Calculated properties

(111) face of TiN with NH filling all positions of the missing next nitrogen layer, Br atom (no bond to the surface; accepting 3 H bonds from N) of reacted HBr (split into Br (with no bond to the surface) and H (on N)), surface coverage 1.08 nm⁻²
functional: r2SCAN on r2SCAN+rVV10 geometries
remark: an idealized termination; other products may be lower
ground-state Bader charge of Br: -0.72 e
Bader charge on Br in the core-hole state, including the charge of the hole: 0.02 e
increase in the adsorbate's Bader electron population with the core hole (an overestimate of the charge transfer): 0.26

F⁻ attack on a MoO₂(OH)-OMoO₂OH cluster representing MoO₃ with Mo–O bond rupture in aqueous medium, extra explicit waters: 3, etchant: 1 M, path: new group binds to the metal first
functional: PBE0-D3(BJ)/SMD//B3LYP-D4
remark: this method missed its lab check; includes the metal's uptake of water; the metal may hold too few waters; forms with a further bridge, which can be much lower, were left out
G(intermediate) − G(separated reactants) at 25 °C (bond intact, new non-aqua ligand on the metal): -44.4 kJ/mol
Gibbs free energy of TS2 (Mo–O bond cleavage with H transfer) relative to the separated reactants at 25 °C: -27.2 kJ/mol
Gibbs free energy change from the separated reactants to the product complex at 25 °C: -21.3 kJ/mol

Si(100)-(2×1) surface with one NH₂ and one H per dimer (all NH₂ on the same side of the dimer row), etch step (*Si)2(*SiH)Si(NH2) + HF(g) + H2O(g) → (*Si)(*SiH)SiF(NH2) + *SiH + H2O(g) (HF breaking the Si-Si back bond, with H2O as the proton's relay), supercell cross-section 1.18 nm²
functional: HSE06-D3(BJ)//r2SCAN+rVV10 with a ωB97M-V cluster correction
remark: r2SCAN+rVV10 missed its lab check on barriers
activation energy from the adsorbed state: 2.37 eV

V_O + 2 F near the a-HfO₂/a-InGaZnO₄ interface, d_int = 0.0 Å (in a-HfO₂, from interface #1)
functional: HSE06
remark: one site in one model; a metastable level; includes a wider rearrangement of the stack; involves a charge at which the stack's own anions bond to each other; this method missed its lab check
+2/+1 trap level above the valence band edge of amorphous InGaZnO₄: 2.06 eV

Sc/V co-substituted HfO₂ (monoclinic, P21/c) with cation fractions of 9.38% and 9.38%, respectively, zero stress, one Hf₂₆Sc₃V₃O₆₄ special quasirandom structure (SQS)
functional: r2SCAN+rVV10
theoretical density: 9.107 g cm⁻³
effective polar optical phonon frequency: 317 1/cm

splitting of CH₃OH* into CH₃* and OH* on the (111) face of iridium with preadsorbed chlorine at 7.8 × 10¹⁴ cm⁻², cell cross-section 1.03 nm^2
functional: harmonic transition-state theory on optB88-vdW//rev-vdW-DF2
remark: the same calculation in rev-vdW-DF2 missed its lab check on clean surfaces' barriers; the search may have missed a lower arrangement of the layer; a lower path, on which other bonds change too, may exist
log10 of the reactive sticking coefficient at 300 °C, neglecting site blocking by the layer: -21.3

aqueous-phase Si–O bond scission by HF + H₃O⁺ in the SiO₂ model cluster SiF₃-OSi(OH)₂F, associative reaction path, 1 M etchant as a preformed complex, 3 added explicit waters
functional: ωB97M-V/C-PCM//B3LYP-D4
remark: this method missed its lab check
relative Gibbs energy of TS4 (Si-O bond breaking, 25 °C, separated reactants set to zero): 47.3 kJ/mol
Gibbs free energy change from the separated reactants to the product complex at 25 °C: 42.4 kJ/mol

hafnia (HfO₂) [Pca2₁, No. 29], Ti–vacancy complex (Ti_{Hf}–V_{O}), charge -2, spin 1, on the O site with 4 Hf at a mean 2.18 Å, about C1 symmetry, nucleus: O with 3 Hf at 2.03 to 2.13 Å, 3.18 Å from the atom with the most spin
functional: DD-PBE0 on HSE06 geometries
remark: the electron may be partly the host's own
Fermi contact hyperfine coupling a_iso of ¹⁷O: -3.90 MHz
electron–nuclear dipolar coupling constant T for ¹⁷O (A∥ = A_iso + 2T): -1.04 MHz
¹⁷O NQCC: 1.56 MHz
N↑ − N↓ in the atom's Voronoi cell: 0.022 electrons

the reaction HCN* → CH* + N* on Si/Ti-terminated Ti5Si3(0001)
functional: harmonic transition-state theory on r2SCAN+rVV10//rev-vdW-DF2
remark: the same calculation in rev-vdW-DF2 missed its lab check on barriers; run without spin, with rev-vdW-DF2's change with spin added; the program warned about an electronic state; an adsorbed atom has sunk below the surface
log10 of the reverse rate constant in s⁻¹ at 300 °C, per site at unit coverages: -22.1

quartz-type germania, S incorporated on the O sublattice (S_{O}), spin state with total moment 0 μB for defect charge +2 and 1 μB for defect charge +1, metastable form of the defect at charge +1
functional: r2SCAN + one-dimensional multiphonon theory with HSE06 coupling
remark: it has rearranged away from the named sites; the same atoms are lower as another defect; the carrier changes its orbital on the way; from an extrapolated curve; other routes probably dominate; near or past the s-wave limit, so it only shows fast capture; such values missed their lab check badly, and real capture can be far faster
direct MPE electron capture cross section at room temperature (initial charge +2): 2.2e-13 cm²

alpha-aluminum oxide [R3̄c, No. 167], W interstitial (Wᵢ), spin state with total moment 0 μB for defect charge +6 and 1 μB for defect charge +5, metastable form of the defect at charge +5
functional: r2SCAN
remark: the same atoms are lower as another defect; one charge is never the lowest (negative U); an unsure charge correction; one charge would lose its carrier to a band; such values missed their lab check
Franck–Condon shift d_FC in charge state +6, from the geometry of charge state +5: 1.06 eV
mean number of phonons emitted (Huang–Rhys factor) on relaxing in charge state +6 from the charge +5 geometry: 13
effective phonon frequency ħΩ for charge state +6 in the +6/+5 configuration coordinate diagram: 70 meV
Franck–Condon shift d_FC in charge state +5, from the geometry of charge state +6: 1.12 eV
mean number of phonons emitted (Huang–Rhys factor) on relaxing in charge state +5 from the charge +6 geometry: 14
effective phonon frequency ħΩ for charge state +5 in the +6/+5 configuration coordinate diagram: 71 meV

surface step NH₃* + Cl* → NH₂* + HCl* on the Al/Ru-terminated (110) face of RuAl
functional: r2SCAN+rVV10//rev-vdW-DF2
remark: not checked against measurements; the slab's lower magnetic state isn't used
reaction energy relative to isolated adsorbed species, without coadsorbate interactions: 1.49 eV

reaction SiH₃CH₃* → CH₃* + SiH₃* on Si-terminated Mo₃Si(110) precovered with 3.7 N(CH₃)₂ per nm², cell cross-section 1.35 nm^2
functional: r2SCAN+rVV10//rev-vdW-DF2
remark: not checked against measurements; the layer rearranges into a higher form than its reference, and a lower one may exist; the search may have missed a lower arrangement of the layer
reaction energy relative to isolated adsorbed species, without coadsorbate interactions: 0.78 eV

pentamolybdenum trisilicide (Mo₅Si₃) [I4/mcm, No. 140], W₅Si₃-type, (110)[001] shear, other stress components relaxed
functional: r2SCAN
remark: this method missed its lab check
theoretical strength in shear τ_th (first local maximum of the Cauchy stress): 17.6 GPa
ideal-strength-to-shear-modulus ratio: 0.154

ζ-niobium(V) oxide, Sr incorporated on the Nb sublattice (Sr_{Nb}), Δμ_i = 0 for all elements, relative to the elemental phases
functional: r2SCAN with HSE06 band edges
remark: not checked against measurements
midgap formation energy: 5.10 eV
stable charge state q at midgap E_F: -3 e

MgCl₂ surface with (101̄4) orientation, reaction Mg(CNCH3)* + 2 Cl* → Mg vacancy + MgCl2(CNCH3)(g) at a top Mg atom (originally bonded to 5 Cl), 1.56 nm^2 surface supercell
functional: RPBE//r2SCAN+rVV10
remark: not checked against measurements
E_des(etch product): 1.62 eV